Simulation summary

Calculations on an osmium-for-titanium substitution in rutile titanium dioxide [P4_2/mnm] (charge 0, spin 1, about D2h symmetry, nucleus: Os with 6 O at 1.95 to 2.01 Å, part of the defect and with the most spin) with hybrid DFT (HSE06) (remark: transition-metal guests' couplings missed their lab check; much of the isotropic part may be the PAW potential's error; the PAW potential made test molecules' isotropic parts too large; the orbital term is left out, and may be large; the isotropic part lacks core polarization; in a test radical the isotropic part was over 25% off the all-electron value) yield an osmium-189 hyperfine tensor eigenvalue closest to zero of -269 MHz, a principal Os-189 HFCC of intermediate magnitude of -387 MHz and a ¹⁸⁹Os HFC tensor eigenvalue with the largest absolute value of -395 MHz.